When Ti₅Mn₂Mg₃N₁₀ (P2₁/m) is calculated with r2SCAN, the modulus of rigidity is 146 GPa and the modulus of elasticity is 356 GPa.
When Zn28PdO30 (Cm) is calculated with HSE06, the atomic volume is 11.9 A^3/atom.
When La3Sc5O12 (Ia-3d) is calculated with HSE06, the theoretical band gap is 5.23 eV.
We ran HSE06 on Be₃CdSe₄ (I4̄2m) and found that its theoretical smallest direct band-gap energy Eg,dir is 3.54 eV.
We ran r2SCAN on the (110) surface of MnAgS₂ (I4̄2d) and found that its work function Φ is 5.78 eV.
We ran RPA on RPBE's orbitals, for r²SCAN's lowest face on MoV (Pm3̄m) and found that its γ_RPA is 3.05 J m⁻².
We ran r²SCAN+U+rVV10 on columbite-type V₂NiO₆ (Pbcn) (remark: the magnetic order is undecided) and found that its net magnetic moment μ is 0.22 Bohr magnetons per atom.
We ran r2SCAN on the (001) surface of AlGaTa₃Ti₄C₆ (P2/m) and found that its specific surface energy is 1.12 J m⁻².
We ran r2SCAN on TiHf₂Si₂ (P4/mbm) and found that its modulus of rigidity is 107 GPa and its modulus of elasticity is 260 GPa.
When Rh₂Mg₃F₁₂ (P4̄2₁m) is calculated with r2SCAN, the crystallographic density Dx is 4.27 g/cm^3, the ΔE vs. competing phases is 32 meV/atom and the cohesive energy Ec is 4.41 eV per atom.
We ran r2SCAN on ZrCu2As2 (P-3m1) and found that its bulk modulus B0 is 119 GPa.
We ran r2SCAN on Ca₃SrLi₆P₂N₈ (P3̄m1) and found that its crystallographic density Dx is 3.13 g/cm^3, its ΔE vs. competing phases is 33 meV/atom and its cohesive energy Ec is 4.10 eV per atom.
When ScSrBaO₃Cl (P4̄2₁m) is calculated with r2SCAN, the crystallographic density Dx is 4.65 g/cm^3, the ΔE vs. competing phases is 11 meV/atom and the cohesive energy Ec is 5.82 eV per atom.
When B4As3P (Pmn21) is calculated with HSE06, the theoretical smallest direct band-gap energy Eg,dir is 1.79 eV and the theoretical band gap including spin-orbit coupling is 1.63 eV.
We ran the study of doping limits (r²SCAN+rVV10, against HSE06's band edges) on VLiRb₂Se₄ (Fddd) and found that its depth of the n-type pinning level below the bottom of the conduction band is 0.17 eV, its VBM-referenced Fermi energy at the hole-doping limit is 0.27 eV and its larger of the n-type and p-type doping limits is 0.27 eV.
We ran HSE06 on Lu₂Ca₅O₈ (Immm) and found that its theoretical smallest direct band-gap energy Eg,dir is 4.76 eV.